{"formula": "trigonal HgCdS2", "sg": "P3m1", "xc": "B3PW91", "calculated band gap [eV]": 1.4}
{"formula": "2H-SnS2", "sg": "P-3m1", "case": "+2.4% biaxial strain in the (0001) plane, other dimensions held", "xc": "HSE06@PBE", "calculated band gap [eV]": 1.9, "measured": "unstrained SnS2 (berndtite, P-3m1): band gap = 2.1 eV"}
{"formula": "monoclinic BaO6BrCl", "sg": "Cc", "case": "(010) plane strained biaxially by +2.4%", "xc": "HSE06@PBE", "calculated band gap [eV]": 5.7}
{"formula": "orthorhombic Ti2ZrPb3O9", "sg": "Pmm2", "case": "uniaxially strained by -0.75% along [100]", "xc": "PBEsol", "calculated band gap [eV]": 2.0}
{"formula": "cubic cesium tin iodide", "case": "-2.4% biaxial strain in (111), no Poisson relaxation", "xc": "B3PW91", "calculated band gap [eV]": 0.0}
{"formula": "trigonal ZnHgS2", "sg": "P3m1", "case": "under an applied pressure of 3 GPa", "xc": "HSE06@PBE", "calculated band gap [eV]": 1.5}
{"formula": "orthorhombic Al2Ga2SbAs3", "sg": "Amm2", "case": "uniaxially strained by +1.5% along [010], zero transverse strain", "xc": "BLYP+D3(BJ)", "calculated band gap [eV]": 0.3}
{"formula": "MoSnSi", "sg": "P3212", "case": "-3% biaxial strain in the (0001) plane", "xc": "HSE06@PBE", "calculated band gap [eV]": 0.7}